Calculated properties

MoTeSe in P-6m2 was studied in r²SCAN+rVV10, where its ∂E_g/∂p equals 46.9 meV/GPa, its calculated change in band gap per unit volumetric strain equals -1.72 eV, its calculated direct-gap volume deformation potential a_V equals -1.72 eV and its bulk modulus (K) equals 36.6 GPa.

Within r²SCAN+rVV10, Sc2Te3 in Fddd is found to have a ∂E_g/∂p of -101 meV/GPa, a calculated change in band gap per unit volumetric strain of 4.17 eV, a calculated direct-gap volume deformation potential a_V of 4.17 eV and a bulk modulus (K) of 41.2 GPa.

Within r²SCAN+rVV10, AlYBa2Se5 in P-1 is found to have a ∂E_g/∂p of -79.9 meV/GPa, a calculated change in band gap per unit volumetric strain of 3.02 eV, a calculated direct-gap volume deformation potential a_V of 2.55 eV and a bulk modulus (K) of 37.8 GPa.

PtCuTeO6 in C2/c was studied in r2SCAN meta-GGA, where its ∂E_g/∂p equals 6.8 meV/GPa, its calculated change in band gap per unit volumetric strain equals -0.73 eV, its calculated direct-gap volume deformation potential a_V equals -1.86 eV, its fractional change in magnetic moment per fractional change in volume equals 0.03 and its bulk modulus (K) equals 107 GPa.